First-principles data

Task: estimate the r2SCAN+rVV10 result for t-ZrO₂:Er (P42/nmc) with 6.25% Er on the cation sublattice and 1.56% charge-compensating V_O on the O sublattice (clamped to the polar phase's (001) plane at +2% biaxial strain, in its own lowest orientation, one quasi-random Zr30Er2O63 cell) (remark: the tetragonal cell is distorted, and is tetragonal only on average).
Answer: theoretical density 5.974 g/cm3 and effective polar phonon frequency 224 cm-1

Q: What does rev-vdW-DF2 give for solid Ta(NMe2)4Cl (molecular crystal, space group P21/c, 4 formula units per primitive cell)?
A: The crystal density is 1.859 g/cm3 and the unit cell dimension along the unique axis is 11.597 angstrom.

Q: What does PBEsol give for site-exchange disorder in Ru₂Al₃ (I4/mmm, No. 139) (long-range order parameter 0.90, where 1 is ordered and 0 random)?
A: The calculated density is 6.91 g/cm3 and the volume dilatation referred to a perfect lattice of as many sites (uncertain by no less than 0.5 percentage points) is 1.0 %.

Task: estimate the rev-vdW-DF2 result for solid Hf(C8H8F3)2Cl2 (C8H8F3 has SMILES FC(F)(F)CC[c-]1cccc1) (molecular crystal, space group C2/c, 2 formula units per primitive cell, hypothetical packing copied from the Zr analogue).
Answer: crystal density 2.177 g/cm3 and unit cell dimension along the unique axis 6.589 angstrom

Task: estimate the r2SCAN+rVV10 result for P42/nmc-phase ZrO₂ (tetragonal) (clamped to the polar phase's (111) plane at -1% biaxial strain, in its own lowest orientation).
Answer: theoretical density 6.124 g/cm3 and effective polar phonon frequency 208 cm-1

Q: What does PBEsol on rescaled r2SCAN cells give for Cu₅₀Ta₅₀ (amorphous) (without spin) (remark: not checked against measurements; a learned potential made the glass)?
A: The mass density, ρ is 13.75 g/cm3.

Q: What does r2SCAN+rVV10 give for the P21/c monoclinic phase of ZrO₂ with Bi dopants at 12.5% of cation sites and charge-neutralizing O vacancies at 3.12% of sites (stress-free, one quasi-random Zr28Bi4O62 cell) (remark: the monoclinic phase is strongly distorted)?
A: The theoretical density is 6.252 g/cm3 and the effective polar phonon frequency is 317 cm-1.

Task: estimate the r2SCAN+rVV10 result for the P21/c monoclinic phase of Hf₀.₅Zr₀.₅O₂ with Sr dopants at 3.12% of cation sites and charge-neutralizing O vacancies at 1.56% of sites (clamped to the polar phase's (111) plane at +2% biaxial strain, in its own lowest orientation, one quasi-random Zr16Hf15SrO63 cell).
Answer: theoretical density 8.030 g/cm3 and effective polar phonon frequency 335 cm-1

Task: estimate the r2SCAN+rVV10 result for polar orthorhombic (Pca21) ZrO₂ with La on 6.25% of the cation sites and compensating vacancies on 1.56% of the O sites ((001) film at +3% biaxial strain, one quasi-random Zr30La2O63 cell).
Answer: theoretical density 5.785 g/cm3 and effective polar phonon frequency 260 cm-1

Task: estimate the r2SCAN+rVV10 result for Pca2₁ ZrO₂ with Si on 6.25% of cation sites, the dopants filling neighbouring cation planes one after another along b (stress-free, Zr30Si2O64 cell).
Answer: theoretical density 5.866 g/cm3 and effective polar phonon frequency 286 cm-1

Q: What does rev-vdW-DF2 give for solid Zr(C14H20NSi2)(NMe2) (C14H20NSi2 has SMILES C[Si](C)([N-][Si](C)(C)[c-]1cccc1)[c-]1cccc1) (molecular crystal, space group P21/c, 4 formula units per primitive cell)?
A: The crystal density is 1.428 g/cm3 and the unit cell dimension along the unique axis is 26.887 angstrom.

Task: estimate the rev-vdW-DF2 result for solid Sn(C5H8NS2)(Me)2Cl (C5H8NS2 has SMILES S=C([S-])N1CCCC1) (molecular crystal, space group P-1, 2 formula units per primitive cell).
Answer: crystal density 1.881 g/cm3 and lowest optical phonon frequency at Γ 38 cm-1

Q: What does r2SCAN+rVV10 give for wurtzite Al0.75Sc0.25N with Be on 12.5% of the cation sites and compensating vacancies on 4.17% of the N sites (stress-free, one quasi-random Al30Sc12Be6N46 cell)?
A: The theoretical density is 3.213 g/cm3, the effective polar phonon frequency normal to the c axis is 597 cm-1 and the effective polar phonon frequency parallel to c is 427 cm-1.

Task: estimate the rev-vdW-DF2 result for solid Al2(C8H5F3NO)2(OtBu)4 (C8H5F3NO has SMILES [O-]C(=Cc1ccccn1)C(F)(F)F) (molecular crystal, space group P21/c, 4 formula units per primitive cell).
Answer: crystal density 1.340 g/cm3 and unit cell dimension along the unique axis 19.898 angstrom

Q: What does r2SCAN+rVV10 give for tetragonal (P42/nmc) ZrO2 with Se on 6.25% of the anion sites (stress-free, Zr32O60Se4 cell) (remark: the tetragonal cell is distorted, and is tetragonal only on average)?
A: The theoretical density is 6.024 g/cm3.

Q: What does r2SCAN+rVV10 give for the P21/c monoclinic phase of Hf₀.₅Zr₀.₅O₂ with La dopants at 12.5% of cation sites and charge-neutralizing O vacancies at 3.12% of sites (stress-free, one quasi-random Hf14Zr14La4O62 cell)?
A: The theoretical density is 7.670 g/cm3 and the effective polar phonon frequency is 320 cm-1.

Task: estimate the r2SCAN+rVV10 result for the P21/c monoclinic phase of HfO₂ with Gd dopants at 12.5% of cation sites and charge-neutralizing O vacancies at 3.12% of sites (clamped to the polar phase's (111) plane at +2% biaxial strain, in its own lowest orientation, one quasi-random Hf28Gd4O62 cell).
Answer: theoretical density 10.047 g/cm3 and effective polar phonon frequency 328 cm-1

Q: What does r2SCAN+rVV10 give for t-HfO₂:Sm (P42/nmc) with 12.5% Sm on the cation sublattice and 3.12% charge-compensating V_O on the O sublattice (stress-free, one quasi-random Hf28Sm4O62 cell) (remark: the tetragonal cell is distorted, and is tetragonal only on average; nearer to cubic than to tetragonal)?
A: The theoretical density is 10.146 g/cm3 and the effective polar phonon frequency is 242 cm-1.

Q: What does PBEsol give for randomly distributed Mo vacancies in Mo₂N (I4₁/amd, No. 141) (3.1 per 100 lattice sites, or 5% of the Mo sites) (remark: the perfect host distorts too; even the perfect host changes shape in PBEsol, so it may not keep this structure)?
A: The calculated density is 9.30 g/cm3 and the volume dilatation referred to a perfect lattice of as many sites (uncertain by no less than 0.5 percentage points) is -1.4 %.

Task: estimate the r2SCAN+rVV10 result for (Sr, Hf)-codoped w-AlN with Sr on 8.33% and Hf on 8.33% of cation sites (stress-free, one quasi-random Al40Sr4Hf4N48 cell).
Answer: theoretical density 4.276 g/cm3, effective polar phonon frequency normal to the c axis 595 cm-1 and effective polar phonon frequency parallel to c 518 cm-1

Task: estimate the r2SCAN+rVV10 result for polar orthorhombic (Pca21) HfO₂ with Mn on 6.25% of the cation sites and compensating vacancies on 3.12% of the O sites (stress-free, one quasi-random Hf30Mn2O62 cell).
Answer: theoretical density 10.099 g/cm3 and effective polar phonon frequency 307 cm-1

Task: estimate the r2SCAN+rVV10 result for (Zn, Mo)-codoped w-GaN with Zn on 6.25% and Mo on 2.08% of cation sites (stress-free, one quasi-random Ga44Zn3MoN48 cell).
Answer: theoretical density 6.114 g/cm3, effective polar phonon frequency normal to the c axis 535 cm-1 and effective polar phonon frequency parallel to c 499 cm-1

Task: estimate the r2SCAN+rVV10 result for t-ZrO₂:Ba (P42/nmc) with 3.12% Ba on the cation sublattice and 1.56% charge-compensating V_O on the O sublattice (clamped to the polar phase's (111) plane at -2% biaxial strain, in its own lowest orientation, one quasi-random Zr31BaO63 cell) (remark: the tetragonal cell is distorted, and is tetragonal only on average).
Answer: theoretical density 6.070 g/cm3 and effective polar phonon frequency 238 cm-1

Task: estimate the PBEsol result for W₈₀P₂₀ (amorphous) (melt-quenched) (remark: a learned potential made the glass).
Answer: mass density ρ 16.8 g/cm3

Q: What does r2SCAN+rVV10 give for the P21/c monoclinic phase of Hf₀.₅Zr₀.₅O₂ with Lu dopants at 12.5% of cation sites and charge-neutralizing O vacancies at 3.12% of sites (stress-free, one quasi-random Hf14Zr14Lu4O62 cell)?
A: The theoretical density is 8.052 g/cm3 and the effective polar phonon frequency is 344 cm-1.

Q: What does PBEsol give for randomly distributed Cu vacancies in CuAl₂ (I4/mcm, No. 140) (6.2 per 100 lattice sites, or 19% of the Cu sites)?
A: The calculated density is 4.15 g/cm3 and the volume dilatation referred to a perfect lattice of as many sites (uncertain by no less than 0.5 percentage points) is -2.6 %.

Q: What does rev-vdW-DF2 give for solid Zr(C12H26N2O2)(OiPr)2 (C12H26N2O2 has SMILES CN(CCN(C)CC(C)(C)[O-])CC(C)(C)[O-]) (molecular crystal, space group P-1, 2 formula units per primitive cell, hypothetical packing copied from the Ti analogue)?
A: The crystal density is 1.278 g/cm3.

Q: What does r2SCAN+rVV10 give for wurtzite GaN with Ca on 8.33% of the cation sites and Zr on 8.33% of the cation sites ((0001) film at -2% biaxial strain, one quasi-random Ga40Ca4Zr4N48 cell)?
A: The theoretical density is 5.862 g/cm3, the effective polar phonon frequency normal to the c axis is 544 cm-1 and the effective polar phonon frequency parallel to c is 493 cm-1.

Task: estimate the r2SCAN+rVV10 result for the P21/c monoclinic phase of ZrO₂ with Ga dopants at 6.25% of cation sites and charge-neutralizing O vacancies at 1.56% of sites (clamped to the polar phase's (001) plane at -3% biaxial strain, in its own lowest orientation, one quasi-random Zr30Ga2O63 cell).
Answer: theoretical density 6.002 g/cm3 and effective polar phonon frequency 365 cm-1

Task: estimate the r2SCAN+rVV10 result for cation-codoped polar orthorhombic HfO₂ containing Ga (12.5% of cation sites) and Nb (12.5% of cation sites) (stress-free, one quasi-random Hf24Ga4Nb4O64 cell).
Answer: theoretical density 9.463 g/cm3 and effective polar phonon frequency 289 cm-1

Q: What does r2SCAN+rVV10 give for polar orthorhombic (Pca21) Hf₀.₅Zr₀.₅O₂ with Ca on 6.25% of the cation sites and compensating vacancies on 3.12% of the O sites ((111) film at +2% biaxial strain, one quasi-random Hf15Zr15Ca2O62 cell)?
A: The theoretical density is 7.696 g/cm3 and the effective polar phonon frequency is 273 cm-1.

Q: What does r2SCAN+rVV10 give for the P21/c monoclinic phase of HfO₂ with Yb dopants at 12.5% of cation sites and charge-neutralizing O vacancies at 3.12% of sites (stress-free, one quasi-random Hf28Yb4O62 cell)?
A: The theoretical density is 9.930 g/cm3 and the effective polar phonon frequency is 342 cm-1.